DFT results

At the DFT-HSE06 level, Cs2LiVF6 (I4/mmm) shows a calculated band gap E_g of 3.59 eV. According to DFT-r2SCAN, SrGaSi (P-6m2) has a calculated band gap E_g of 0.00 eV. At the DFT-r2SCAN level, RhSn4 (P2_1/m) shows an atomic volume of 24.4 Å³ per atom. According to r2SCAN+U, Cd2CoO4 (Fddd) has a formation energy from the elements of -1.05 eV/atom. At the DFT-r2SCAN level, CaBe2P2 (P-3m1) shows a shear elastic modulus of 65.5 GPa and an elastic modulus (E) of 156 GPa. According to r2SCAN+U, Li2NiAlO4 (Imma) has an atomic volume of 8.1 Å³ per atom. According to DFT-r2SCAN, Li2Mn3B2O7 (Cc) has a calculated band gap E_g of 2.71 eV. At the r2SCAN+U level, CrTiO3 (Pnma) shows a formation energy from the elements of -2.69 eV/atom.